Computed values

Ru8VTi3Ge3Si (Pm-3m, #221) by r²SCAN → E_form -0.7 eV/atom
FeBaTe3 (P42/m, #84) by r²SCAN → E_form -0.8 eV/atom